formula  space group  theory  result
Rb5CuO2Te  P4/mmm  RS-DDH  median photon energy of the optical transitions 8.132 eV
L-Mg₂NF  -  r²SCAN  median photon energy of the optical transitions 8.934 eV
ordered Zn₀.₂Cd₀.₈Se  I4̄  MN12-SX  median photon energy of the optical transitions 5.875 eV
CdAl₄As₄Se  Cm  PBEsol+D3  median photon energy of the optical transitions 4.292 eV
LiCu₃ZrTe₄  P4̄3m  PBEsol0  median photon energy of the optical transitions 5.720 eV
ZrMo₂O₈  C2/c  MS0  median photon energy of the optical transitions 6.864 eV
Sr₂SnPbH₁₂  R3̄  r²SCAN  median photon energy of the optical transitions 5.497 eV; ΔE_mix vs. R3̄ SrPbH₆ and R3̄ SrSnH₆ 1.084 meV atom⁻¹
Pb₂MoO₅  I4mm  rev-vdW-DF2  median photon energy of the optical transitions 5.674 eV